DFT results

## HfRuTiN₃ (hafnium ruthenium titanium nitride) in Imm2, #44, (0 1 0) surface, d_slab = 8.3 Å
DFT (PBE) results
remark: doubtful: it includes the strain energy of another functional's geometry
surface energy γ: 1.11 J m-2

## beta-Ga₂O₃, (1 0 0) surface, d_slab = 6.1 Å
DFT (PBE) results
surface energy γ: 0.43 J m-2

## cubic AlP, (1 1 0) surface, d_slab = 5.8 Å
DFT (PBE) results
surface energy γ: 0.95 J m-2

## ordered Mg₀.₅Cd₀.₅Se in R3m, #160, (112̄0) surface, d_slab = 8.6 Å
DFT (PBEsol) results
remark: doubtful: it includes the strain energy of another functional's geometry
surface energy γ: 0.41 J m-2

## ordered PbS₀.₈Te₀.₂ in I4/m, #87, (1 1 0) surface, d_slab = 6.7 Å
DFT (PBE) results
remark: doubtful: it includes the strain energy of another functional's geometry
surface energy γ: 0.32 J m-2

## NaBiS₂ (sodium bismuth sulfide) in R3̄m, #166, (112̄0) surface, d_slab = 16.3 Å
rSCAN results
remark: doubtful: it includes the strain energy of another functional's geometry
surface energy γ: 0.49 J m-2

## GaAlP2 in P3m1, (11-20) surface, 9.7 Å film
DFT (PBE) results
surface energy γ: 0.73 J m-2

## CdSn₂O₃ (cadmium tin oxide) in C2/m, #12, (1 0 0) surface, d_slab = 13.7 Å
vdW-DF-C09 results
remark: doubtful: it includes the strain energy of another functional's geometry
surface energy γ: 0.76 J m-2

## ordered Zr₀.₅Ti₀.₅N in P4/mmm, #123, (1 1 0) surface, d_slab = 4.4 Å
LDA (VWN) results
remark: doubtful: it includes the strain energy of another functional's geometry
surface energy γ: 1.73 J m-2

## ZnGeCSe in R3m, #160, (112̄0) surface, d_slab = 5.3 Å
DFT (PBE) results
surface energy γ: 0.43 J m-2

## Sc₃In₂AlN₆ (scandium indium aluminum nitride) in C2/m, #12, (1 0 0) surface, d_slab = 6.8 Å
SevenNet-0+D3(BJ) (machine-learned potential) results
surface energy γ: 1.06 J m-2

## Li2CuGe in F-43m, (110) surface, 8.5 Å film
PET-MAD-S 1.6 (machine-learned potential) results
surface energy γ: 0.97 J m-2